DFT results

## orthorhombic VNiGe [Pnma], (010)-oriented surface, 5.4 Å film
DFT (PBEsol) results
remark: doubtful
surface energy γ: 2.5 J m-2

## trigonal CoCu2Al3 [P3m1], (11-20)-oriented surface, 6.8 Å film
hybrid DFT (HSE06) results
remark: doubtful: it includes the strain energy of another functional's geometry
surface energy γ: 1.3 J m-2

## Nb4GeC2Sb [P-6m2], (11-20) surface, 4.9 Å film
r2SCAN+SOC results
remark: doubtful: it includes the strain energy of another functional's geometry
surface energy γ: 2.0 J m-2

## tetragonal Ta2Co [I4/mcm], (100)-oriented surface, 12.1 Å film
DFT (PBEsol) results
surface energy γ: 3.2 J m-2

## orthorhombic Ta5NbMo6 [Immm], (001)-oriented surface, 20.3 Å film
PET-OMat-S (machine-learned potential) results
surface energy γ: 2.6 J m-2

## monoclinic RuBiAs [P21/c], (010)-oriented surface, 12.9 Å film
SevenNet-0 (machine-learned potential) results
surface energy γ: 0.7 J m-2

## tetragonal Zr2Ni2GaSb [I-42d], (110)-oriented surface, 6.3 Å film
hybrid DFT (HSE06) results
remark: doubtful: it includes the strain energy of another functional's geometry
surface energy γ: 2.0 J m-2

## monoclinic Bi3SeS3 [P21/m], (010)-oriented surface, 5.7 Å film
hybrid DFT (HSE06) results
remark: doubtful: it includes the strain energy of another functional's geometry
surface energy γ: 0.3 J m-2

## tetragonal PdAuSn [I4mm], (110)-oriented surface, 10.0 Å film
DFT (r2SCAN) results
surface energy γ: 0.5 J m-2

## tetragonal NbMo [P4/nmm], (100)-oriented surface, 4.5 Å film
hybrid DFT (HSE06) results
remark: doubtful: it includes the strain energy of another functional's geometry
surface energy γ: 2.8 J m-2

## monoclinic V3Mo8 [C2/m], (100)-oriented surface, 14.1 Å film
hybrid DFT (HSE06) results
remark: doubtful: it includes the strain energy of another functional's geometry
surface energy γ: 3.5 J m-2

## cubic TiAuZn2 [F-43m], (110)-oriented surface, 11.0 Å film
r2SCAN+SOC results
remark: doubtful: it includes the strain energy of another functional's geometry
surface energy γ: 1.3 J m-2

## monoclinic LaScNiS3 [P21/m], (010)-oriented surface, 3.7 Å film
PET-OMat-S (machine-learned potential) results
surface energy γ: 0.7 J m-2

## monoclinic Nb4W3Mo4 [C2/m], (110)-oriented surface, 13.3 Å film
r2SCAN+SOC results
remark: doubtful: it includes the strain energy of another functional's geometry
surface energy γ: 3.1 J m-2

## orthorhombic Na5InO4 [Pmmn], (010)-oriented surface, 15.2 Å film
HISS results
remark: doubtful: it includes the strain energy of another functional's geometry
surface energy γ: 0.8 J m-2

## trigonal HfZrCN [P3m1], (11-20)-oriented surface, 6.4 Å film
PET-OMat-S (machine-learned potential) results
surface energy γ: 2.3 J m-2

## monoclinic WGeAs [C2/m], (010)-oriented surface, 9.8 Å film
DFT (r2SCAN) results
surface energy γ: 1.8 J m-2

## tetragonal SrPd4Bi2 [P42/mnm], (100)-oriented surface, 12.3 Å film
PET-OMat-S (machine-learned potential) results
surface energy γ: 0.5 J m-2

## rhombohedral K3LaBr6 [R-3], (11-20)-oriented surface, 8.2 Å film
hybrid DFT (HSE06) results
surface energy γ: 0.1 J m-2

## monoclinic Pb3S2Se [P21/m], (010)-oriented surface, 12.0 Å film
DFT (r2SCAN) results
surface energy γ: 0.2 J m-2

## orthorhombic Ir2NiCu2Al5 [Amm2], (010)-oriented surface, 4.2 Å film
HISS results
remark: doubtful: it includes the strain energy of another functional's geometry
surface energy γ: 1.7 J m-2

## tetragonal Ga2SnTe [I-42d], (110)-oriented surface, 10.9 Å film
DFT (LDA) results
remark: doubtful: it includes the strain energy of another functional's geometry
surface energy γ: 0.6 J m-2

## tetragonal DyCu2Si2 [I4/mmm], (100)-oriented surface, 3.9 Å film
DFT (r2SCAN) results
remark: doubtful: the cell isn't fully relaxed
surface energy γ: 1.6 J m-2

## Sr2Zr2Sb2OF2 [I4/mmm], (100) surface, 6.5 Å film
DFT (PBEsol) results
surface energy γ: 1.1 J m-2

## cubic PdCuZnAl [F-43m], (110)-oriented surface, 6.3 Å film
DFT (PBEsol) results
surface energy γ: 1.4 J m-2

## tetragonal CdHg2Zn2Se5 [I-4m2], (100)-oriented surface, 8.3 Å film
DFT (PBEsol) results
surface energy γ: 0.3 J m-2

## orthorhombic HgZn4S4Se [Imm2], (010)-oriented surface, 7.8 Å film
PBEsol+D3(BJ) results
remark: doubtful: it includes the strain energy of another functional's geometry
surface energy γ: 0.8 J m-2

## tetragonal TiBi2 [I4/mcm], (101)-oriented surface, 8.9 Å film
DFT (r2SCAN) results
surface energy γ: 0.7 J m-2

## orthorhombic Cu3AsSe4 [Pmn21], (110)-oriented surface, 10.1 Å film
DFT (PBEsol) results
surface energy γ: 0.3 J m-2

## HfNi2As2 [P-3m1], (11-20) surface, 3.9 Å film
hybrid DFT (HSE06) results
remark: doubtful: it includes the strain energy of another functional's geometry
surface energy γ: 1.1 J m-2

## tetragonal KCaAs [P4/nmm], (100)-oriented surface, 5.1 Å film
DFT (PBEsol) results
surface energy γ: 0.4 J m-2

## orthorhombic CaPtAs [Pmc21], (110)-oriented surface, 7.8 Å film
DFT (PBEsol) results
surface energy γ: 1.2 J m-2